rock-salt scandium monophosphide by HSE06 → calculated bandgap 0.00 eV; vs experimental value: band gap = 1.1 eV (p to d gap)
As<sub>2</sub>CaSi (space group I-42d) by PET-MAD-S 1.6+D3(BJ) (machine-learned potential) → wavenumber of the lowest-lying optical phonon at the Brillouin zone centre (negative if imaginary) 54.67 cm-1
AlAs<sub>2</sub>In<sub>5</sub>P<sub>4</sub> (space group P3m1) by r2SCAN → electron effective mass 0.07 mₑ
B<sub>3</sub>P<sub>2</sub>Sb (space group P3m1), under biaxial strain of +1.5% in the (0001) plane, other dimensions fixed by sX-LDA → calculated minimum direct energy gap 1.688 eV
VNbCN (space group P4/nmm) by r2SCAN → density of states N(E) averaged over approximately E<sub>F</sub> ± 0.2 eV 0.593 states/eV per atom
Ag<sub>2</sub>AsCuSe<sub>4</sub> (space group I-4) by r²SCAN+D3(BJ) → cell volume per atom 23.9 Å3/atom
BaSrCaWO6 (space group I-4) by MACE-MPA-0 (machine-learned potential) → cell volume per atom 14.9 Å3/atom
lanthanum cerium nickel oxide LaCeNi<sub>2</sub>O<sub>6</sub> (space group R32) by r2SCAN (remark: doubtful: the cell and its end members may not have kept one structure) → ΔH<sub>mix</sub> relative to LaNiO<sub>3</sub> (R-3c) and CeNiO<sub>3</sub> (R-3c) 79.22 meV/atom